Relaxed structures from a DFT study of Au on Ge's site in GeO2 (P42/mnm)

They can include metastable forms and reference structures, such as a clean host or a free molecule. Learned potentials proposed many of the starting structures, and made any amorphous part.

A periodic cell (AuGe47O96, charge -1, net moment 2 μB), relaxed in DD-r2SCAN (24.9% exact exchange):
144
Lattice="0 8.7384 8.5328 8.7384 0 -8.5328 0 8.7384 -8.5328" pbc="T T T"
O 7.387 7.387 -14.207
O 7.895 5.226 -12.8
Ge 6.556 6.557 -12.796
O 5.226 7.896 -12.8
O 7.887 9.589 -12.756
Ge 6.55 10.927 -12.79
Ge 8.731 4.372 -11.379
O 7.4 7.4 -11.365
Ge 4.371 8.732 -11.379
O 5.704 10.073 -11.372
O 7.403 11.772 -11.372
Ge 6.551 6.552 -9.952
O 3.534 9.59 -9.965
Ge 6.548 10.928 -9.953
O 5.221 12.256 -9.965
O 7.886 13.942 -9.965
O 7.884 5.218 -9.949
O 5.217 7.885 -9.949
O 7.888 9.589 -9.944
O 7.413 3.014 -8.532
Ge 4.369 4.369 -8.532
O 5.703 5.703 -8.532
O 3.014 7.413 -8.532
O 7.401 7.401 -8.532
Ge 4.358 8.738 -8.532
O 5.703 10.075 -8.532
O 7.401 11.774 -8.532
Ge 6.552 2.186 -7.09
O 5.216 3.522 -7.113
O 3.522 5.217 -7.113
O 7.884 5.218 -7.115
Ge 2.186 6.552 -7.09
Ge 6.551 6.552 -7.113
O 5.217 7.885 -7.115
O 3.534 9.59 -7.1
O 7.888 9.589 -7.121
Ge 6.548 10.928 -7.112
Ge 2.212 10.951 -7.1
O 5.221 12.256 -7.1
O 7.886 13.942 -7.1
Ge 6.525 15.264 -7.1
O 7.83 0.908 -6.909
O 0.907 7.831 -6.909
O 5.659 1.368 -5.662
O 3.034 3.034 -5.688
O 7.37 3.079 -5.662
Ge 4.369 4.369 -5.684
Ge 8.731 4.372 -5.686
O 1.367 5.66 -5.662
O 5.704 5.705 -5.688
O 3.078 7.371 -5.662
O 7.4 7.4 -5.7
Ge 4.371 8.732 -5.686
O 1.351 10.09 -5.675
O 5.704 10.073 -5.693
O 3.042 11.781 -5.679
O 7.403 11.772 -5.693
Ge 4.369 13.108 -5.688
O 5.695 14.434 -5.679
Ge 0 8.739 -5.637
O 5.214 3.524 -4.26
O 3.523 5.215 -4.26
O 7.895 5.226 -4.264
Ge 2.188 6.55 -4.257
Ge 6.556 6.557 -4.269
O 5.226 7.896 -4.264
O 3.512 9.581 -4.268
O 7.887 9.589 -4.309
Ge 2.181 10.92 -4.263
Ge 6.55 10.927 -4.275
O 0.842 12.251 -4.268
O 5.214 12.262 -4.272
O 3.523 13.953 -4.272
O 0.85 7.888 -4.223
O 3.042 3.043 -2.853
O 5.695 5.696 -2.853
O 7.387 7.387 -2.857
O 5.659 10.106 -2.87
O 7.37 11.817 -2.87
O 1.367 14.398 -2.87
O 3.078 16.109 -2.87
Ge 4.369 4.369 -2.845
O 1.334 5.705 -2.839
O 3.033 7.404 -2.839
Ge 0 8.739 -2.821
Ge 4.367 8.745 -2.847
O 1.338 10.077 -2.832
O 3.034 11.773 -2.844
Ge 0.007 13.105 -2.846
Ge 4.369 13.108 -2.848
O 5.704 14.443 -2.844
O 7.83 9.646 -1.623
O 0.907 16.569 -1.623
Ge 2.212 2.213 -1.432
O 0.851 3.535 -1.432
O 3.517 5.221 -1.432
Ge 2.189 6.549 -1.42
Ge 6.525 6.526 -1.432
O 0.85 7.888 -1.411
O 5.203 7.887 -1.432
O 3.52 9.592 -1.417
Ge 2.186 10.925 -1.419
Ge 6.552 10.925 -1.443
O 0.853 12.259 -1.417
O 5.216 12.26 -1.42
O 3.522 13.955 -1.42
Ge 2.186 15.291 -1.443
Au 0 0 0
O 1.446 1.446 0
O 3.076 3.077 0
Ge -0.001 4.359 0
Ge 4.369 4.369 0
O 1.336 5.703 0
O 5.662 5.662 0
O 7.292 7.292 0
O 3.035 7.402 0
Ge 0 8.739 0
Ge 4.379 8.739 0
O 1.337 10.076 0
O 5.724 10.064 0
O 3.035 11.774 0
Ge 0 13.118 0
O 1.325 14.463 0
O 0.851 3.535 1.433
O 3.517 5.221 1.432
Ge 2.189 6.549 1.42
O 0.85 7.888 1.411
O 5.203 7.887 1.433
O 3.52 9.592 1.417
Ge 2.186 10.925 1.42
O 0.853 12.259 1.417
O 1.334 5.705 2.839
O 3.033 7.404 2.839
Ge 0 8.739 2.822
Ge 4.367 8.745 2.847
O 1.338 10.077 2.833
Ge 0.007 13.105 2.847
O 0.851 7.888 4.224
Ge 2.188 6.55 4.258
O 3.512 9.581 4.268
Ge 2.181 10.92 4.264
O 0.842 12.251 4.268
Ge 0 8.739 5.637
O 1.351 10.09 5.675

A periodic cell (AuGe47O96, charge +1), relaxed in r2SCAN:
144
Lattice="0 8.8232 8.6103 8.8232 0 -8.6103 0 8.8232 -8.6103" pbc="T T T"
O 7.473 7.473 -14.346
Ge 6.619 6.616 -12.916
O 5.267 7.971 -12.918
O 7.965 9.682 -12.908
Ge 8.82 4.409 -11.477
O 7.463 7.475 -11.476
Ge 8.822 8.825 -11.474
Ge 4.443 8.855 -11.485
O 5.767 10.179 -11.478
O 7.468 11.88 -11.478
Ge 8.791 13.204 -11.485
O 7.962 5.263 -10.045
Ge 6.617 6.611 -10.045
O 5.243 7.954 -10.045
O 3.542 9.655 -10.045
O 7.963 9.684 -10.045
Ge 6.617 11.029 -10.045
O 5.272 12.375 -10.045
O 7.992 14.104 -10.045
Ge 8.801 0.023 -8.576
O 7.47 3.059 -8.611
Ge 4.434 4.39 -8.576
Ge 8.82 4.409 -8.612
O 5.756 5.758 -8.605
O 7.463 7.475 -8.613
Ge 8.822 8.825 -8.615
Ge 4.443 8.855 -8.604
O 1.346 10.169 -8.605
O 5.767 10.179 -8.611
O 3.063 11.875 -8.613
O 7.468 11.88 -8.611
Ge 8.791 13.204 -8.604
O 5.772 14.584 -8.613
O 7.478 16.301 -8.605
O 3.077 7.49 -8.51
O 7.961 0.863 -7.157
Ge 6.617 2.206 -7.174
O 5.274 3.549 -7.157
O 3.56 5.264 -7.158
O 7.964 5.264 -7.178
Ge 6.619 6.616 -7.173
O 0.851 7.972 -7.158
O 5.267 7.971 -7.171
O 3.559 9.679 -7.171
O 7.965 9.682 -7.181
Ge 2.204 11.031 -7.173
Ge 6.617 11.029 -7.165
O 5.27 12.377 -7.181
O 7.967 14.087 -7.171
Ge 6.616 15.443 -7.173
Ge 2.206 6.618 -7.095
Ge 4.411 13.236 -5.756
O 5.762 1.351 -5.739
O 3.061 3.062 -5.736
O 7.472 3.061 -5.739
Ge 4.411 4.413 -5.723
Ge 8.817 4.406 -5.747
O 1.347 5.759 -5.706
O 5.762 5.762 -5.736
O 3.064 7.476 -5.706
O 7.473 7.473 -5.743
Ge 0 8.823 -5.723
Ge 4.417 8.829 -5.732
O 1.35 10.174 -5.736
O 5.762 10.174 -5.74
O 3.061 11.885 -5.743
O 7.472 11.884 -5.74
Ge 8.817 13.23 -5.732
O 5.762 14.586 -5.743
O 3.559 0.856 -4.308
Ge 2.204 2.207 -4.305
Ge 6.617 2.206 -4.313
O 5.27 3.553 -4.298
O 3.557 5.266 -4.291
O 7.967 5.264 -4.308
Ge 2.206 6.618 -4.273
Ge 6.616 6.619 -4.305
O 0.854 7.969 -4.291
O 5.271 7.971 -4.3
O 3.559 9.683 -4.3
O 7.961 9.686 -4.321
Ge 2.207 11.028 -4.305
Ge 6.617 11.029 -4.305
O 0.852 12.379 -4.308
O 5.274 12.373 -4.321
O 3.56 14.087 -4.321
O 7.964 14.087 -4.3
O 1.334 14.569 -2.969
O 3.077 16.313 -2.969
O 3.063 3.052 -2.866
Ge 4.413 4.41 -2.864
O 1.348 5.76 -2.859
O 5.772 5.76 -2.866
O 3.063 7.475 -2.859
O 7.478 7.478 -2.874
Ge 4.414 8.826 -2.867
Ge 8.801 8.846 -2.902
O 1.348 10.184 -2.866
O 5.764 10.177 -2.868
O 3.066 11.89 -2.874
O 7.47 11.882 -2.868
Ge 4.434 13.213 -2.902
O 5.756 14.581 -2.874
Ge 2.199 2.206 -1.434
O 0.851 3.551 -1.434
O 3.559 5.264 -1.434
Ge 2.206 6.618 -1.434
Ge 6.618 6.625 -1.434
O 0.852 7.971 -1.434
O 5.272 7.972 -1.434
O 3.56 9.684 -1.434
O 7.974 9.672 -1.434
Ge 2.213 11.03 -1.434
Ge 6.617 11.029 -1.434
O 0.869 12.404 -1.434
O 5.26 12.387 -1.434
O 3.589 14.058 -1.434
Au 2.206 15.441 -1.434
O 0.823 16.824 -1.434
Ge 4.413 4.41 -0.005
O 1.348 5.76 -0.01
O 3.063 7.475 -0.01
Ge 4.414 8.826 -0.001
O 1.348 10.184 -0.002
O 5.764 10.177 -0.001
O 3.066 11.89 0.005
O 1.334 14.569 0.101
O 0.852 3.553 1.432
O 3.557 5.266 1.423
Ge 2.206 6.618 1.405
O 0.854 7.969 1.423
O 5.271 7.971 1.432
O 3.559 9.683 1.432
Ge 2.207 11.028 1.437
O 0.852 12.379 1.439
O 1.347 5.759 2.837
O 3.064 7.476 2.837
Ge 0.001 8.823 2.855
Ge 4.417 8.829 2.863
O 1.35 10.174 2.867
Ge 2.206 6.618 4.227
O 0.852 7.972 4.29
O 0.852 12.376 4.31
O 1.346 10.169 5.737

A periodic cell (AuGe47O96, net moment 1 μB), relaxed in r2SCAN:
144
Lattice="0 8.8232 8.6103 8.8232 0 -8.6103 0 8.8232 -8.6103" pbc="T T T"
O 7.462 7.463 -14.343
O 7.968 5.268 -12.913
Ge 6.621 6.622 -12.908
O 5.268 7.968 -12.913
O 7.966 9.68 -12.887
Ge 8.822 4.416 -11.481
O 7.472 7.473 -11.47
Ge 4.415 8.823 -11.481
O 5.765 10.171 -11.481
O 7.476 11.881 -11.481
O 3.572 9.688 -10.054
O 5.27 12.376 -10.059
O 7.958 14.075 -10.054
O 7.962 5.263 -10.041
Ge 6.615 6.616 -10.042
O 5.263 7.962 -10.041
O 7.966 9.681 -10.037
Ge 6.612 11.034 -10.045
O 7.486 3.041 -8.61
Ge 4.411 4.412 -8.61
O 5.757 5.758 -8.61
O 3.04 7.487 -8.61
O 7.47 7.471 -8.61
Ge 4.41 8.831 -8.61
O 5.762 10.176 -8.61
O 7.47 11.884 -8.61
Ge 8.815 13.236 -8.61
Ge 6.6 2.223 -7.167
O 5.264 3.559 -7.177
O 3.558 5.265 -7.177
O 7.962 5.263 -7.179
Ge 2.223 6.601 -7.167
Ge 6.615 6.616 -7.178
O 5.263 7.962 -7.178
O 3.572 9.688 -7.165
O 7.966 9.681 -7.183
Ge 6.612 11.034 -7.174
Ge 2.244 11.068 -7.16
O 5.27 12.376 -7.161
O 7.958 14.075 -7.165
Ge 6.578 15.402 -7.16
O 7.942 0.881 -7.064
O 0.88 7.943 -7.064
O 5.751 1.359 -5.733
O 3.062 3.063 -5.742
O 7.464 3.072 -5.733
Ge 4.411 4.412 -5.734
Ge 8.822 4.416 -5.739
O 1.359 5.751 -5.733
O 5.76 5.761 -5.742
O 3.072 7.464 -5.733
O 7.472 7.473 -5.749
Ge 0 8.823 -5.68
Ge 4.415 8.823 -5.739
O 1.36 10.184 -5.732
O 5.765 10.171 -5.739
O 3.07 11.894 -5.723
O 7.476 11.881 -5.739
Ge 4.411 13.235 -5.737
O 5.752 14.576 -5.723
Ge 6.613 2.21 -4.3
O 5.267 3.557 -4.307
O 3.556 5.267 -4.307
O 7.968 5.268 -4.306
Ge 2.209 6.614 -4.3
Ge 6.621 6.622 -4.311
O 0.857 7.966 -4.277
O 5.268 7.968 -4.306
O 3.555 9.679 -4.303
O 7.966 9.681 -4.332
Ge 2.201 11.025 -4.298
Ge 6.613 11.033 -4.309
O 0.855 12.379 -4.303
O 5.266 12.38 -4.303
O 3.556 14.09 -4.303
Ge 2.209 15.437 -4.309
O 3.07 3.071 -2.886
Ge 4.411 4.412 -2.872
O 1.347 5.766 -2.87
O 5.752 5.753 -2.886
O 3.057 7.476 -2.87
O 7.462 7.463 -2.877
Ge 4.407 8.824 -2.871
O 1.351 10.174 -2.86
O 5.751 10.183 -2.876
O 3.062 11.886 -2.867
O 7.464 11.896 -2.876
Ge 0 13.231 -2.871
Ge 4.411 13.235 -2.875
O 1.359 14.575 -2.876
O 5.76 14.584 -2.867
O 3.072 16.287 -2.876
Ge 0 8.823 -2.846
O 7.942 9.704 -1.545
O 0.88 16.766 -1.545
Ge 2.244 2.245 -1.449
O 0.864 3.572 -1.444
O 3.553 5.271 -1.449
Ge 2.21 6.613 -1.435
Ge 6.578 6.579 -1.449
O 0.857 7.966 -1.426
O 5.251 7.959 -1.444
O 3.56 9.685 -1.431
Ge 2.207 11.031 -1.431
Ge 6.6 11.046 -1.442
O 0.861 12.384 -1.431
O 5.264 12.382 -1.432
O 3.558 14.088 -1.432
Ge 2.223 15.424 -1.442
Au 0 0 0.001
O 1.471 1.471 0.001
O 3.108 3.108 0.001
Ge 0.007 4.41 0.001
Ge 4.411 4.412 0.001
O 5.715 5.715 0.001
O 1.352 5.762 0.001
O 7.352 7.352 0.001
O 3.061 7.471 0.001
Ge 0 8.823 0.001
Ge 4.413 8.816 0.001
O 1.352 10.176 0.001
O 5.782 10.16 0.001
O 3.065 11.889 0.001
O 1.336 14.606 0.001
O 0.864 3.572 1.445
O 3.553 5.271 1.45
Ge 2.21 6.613 1.436
O 0.857 7.966 1.427
O 5.251 7.959 1.445
O 3.56 9.685 1.432
Ge 2.207 11.031 1.432
O 0.861 12.384 1.432
Ge 0 8.823 2.847
O 1.347 5.766 2.872
O 3.057 7.476 2.872
Ge 4.407 8.824 2.872
O 1.351 10.174 2.861
Ge 0 13.231 2.872
O 0.857 7.966 4.278
O 3.555 9.679 4.304
Ge 2.201 11.025 4.299
O 0.855 12.379 4.304
Ge 0 8.823 5.681
O 1.36 10.184 5.734

A periodic cell (AuGe47O96, charge -1, net moment 2 μB), relaxed in r2SCAN:
144
Lattice="0 8.8232 8.6103 8.8232 0 -8.6103 0 8.8232 -8.6103" pbc="T T T"
O 7.456 7.457 -14.336
O 7.973 5.276 -12.916
Ge 6.62 6.621 -12.912
O 5.275 7.975 -12.916
O 7.965 9.681 -12.87
Ge 8.815 4.414 -11.482
O 7.47 7.471 -11.467
Ge 4.413 8.816 -11.482
O 5.761 10.173 -11.474
O 7.473 11.885 -11.474
O 3.569 9.681 -10.055
O 5.27 12.376 -10.055
O 7.965 14.077 -10.055
O 7.962 5.267 -10.039
Ge 6.615 6.616 -10.042
O 5.266 7.963 -10.039
O 7.965 9.681 -10.033
Ge 6.611 11.035 -10.042
O 7.484 3.041 -8.609
Ge 4.411 4.412 -8.609
Ge 8.822 4.401 -8.609
O 5.759 5.76 -8.609
O 3.04 7.485 -8.609
O 7.471 7.472 -8.609
Ge 4.4 8.823 -8.609
O 5.759 10.175 -8.609
O 7.471 11.887 -8.609
Ge 6.616 2.207 -7.153
O 5.265 3.558 -7.177
O 3.556 5.266 -7.177
O 7.962 5.267 -7.179
Ge 2.205 6.617 -7.153
Ge 6.615 6.616 -7.177
O 5.266 7.963 -7.179
O 3.569 9.681 -7.164
O 7.965 9.681 -7.186
Ge 6.611 11.035 -7.176
Ge 2.234 11.058 -7.163
O 5.27 12.376 -7.164
O 7.965 14.077 -7.164
Ge 6.588 15.413 -7.163
O 7.907 0.915 -6.969
O 0.914 7.909 -6.969
O 7.47 7.471 -5.752
O 5.714 1.384 -5.713
O 3.061 3.062 -5.739
O 7.439 3.108 -5.713
Ge 4.411 4.412 -5.735
Ge 8.815 4.414 -5.737
O 1.383 5.716 -5.713
O 5.761 5.761 -5.739
O 3.107 7.44 -5.713
Ge -0.001 8.824 -5.686
Ge 4.413 8.816 -5.737
O 1.365 10.19 -5.726
O 5.76 10.173 -5.745
O 3.07 11.895 -5.73
O 7.473 11.885 -5.745
Ge 4.411 13.235 -5.739
O 5.751 14.576 -5.73
Ge 6.613 2.21 -4.295
O 5.263 3.56 -4.298
O 3.559 5.264 -4.298
O 7.973 5.276 -4.303
Ge 2.209 6.614 -4.295
Ge 6.62 6.621 -4.307
O 0.857 7.966 -4.26
O 5.275 7.974 -4.303
O 3.547 9.673 -4.306
O 7.965 9.681 -4.348
Ge 2.202 11.026 -4.301
Ge 6.613 11.033 -4.314
O 0.848 12.371 -4.306
O 5.263 12.383 -4.31
O 3.559 14.087 -4.31
O 3.07 3.071 -2.878
Ge 4.411 4.412 -2.87
O 1.348 5.762 -2.864
O 5.752 5.753 -2.879
O 3.061 7.474 -2.864
O 7.456 7.457 -2.883
Ge 4.409 8.831 -2.872
O 1.352 10.176 -2.857
O 5.714 10.207 -2.896
O 3.061 11.886 -2.87
O 7.439 11.932 -2.896
Ge 0.007 13.233 -2.872
Ge 4.411 13.235 -2.873
O 1.383 14.539 -2.896
O 5.76 14.585 -2.87
O 3.107 16.263 -2.896
Ge -0.001 8.824 -2.845
O 7.908 9.739 -1.639
O 0.914 16.732 -1.639
Ge 6.616 11.03 -1.455
Ge 2.205 15.441 -1.455
Ge 2.234 2.235 -1.445
O 0.857 3.57 -1.445
O 3.552 5.271 -1.445
Ge 2.211 6.612 -1.432
Ge 6.588 6.589 -1.445
O 0.856 7.966 -1.423
O 5.253 7.966 -1.445
O 3.556 9.684 -1.429
Ge 2.207 11.031 -1.432
O 0.86 12.38 -1.429
O 5.265 12.381 -1.432
O 3.557 14.089 -1.432
Au -0.001 0 0.001
O 1.459 1.461 0.001
O 3.104 3.105 0.001
Ge 4.411 4.412 0.001
O 5.718 5.719 0.001
O 1.351 5.76 0.001
O 7.362 7.363 0.001
O 3.063 7.472 0.001
Ge -0.001 8.823 0.001
Ge 4.422 8.824 0.001
O 1.351 10.175 0.001
O 5.782 10.162 0.001
O 3.063 11.887 0.001
Ge 0 13.246 0.001
O 1.338 14.606 0.001
O 0.857 3.57 1.447
O 3.552 5.271 1.446
Ge 2.211 6.612 1.434
O 0.856 7.966 1.425
O 5.253 7.966 1.447
O 3.556 9.684 1.431
Ge 2.207 11.031 1.433
O 0.86 12.38 1.431
Ge -0.001 8.823 2.847
O 1.348 5.762 2.866
O 3.061 7.474 2.866
Ge 4.409 8.831 2.874
O 1.352 10.176 2.859
Ge 0.007 13.233 2.874
Ge 2.209 6.614 4.297
O 0.857 7.966 4.262
O 3.547 9.673 4.308
Ge 2.202 11.026 4.303
O 0.848 12.371 4.308
Ge -0.001 8.824 5.688
O 1.365 10.19 5.728
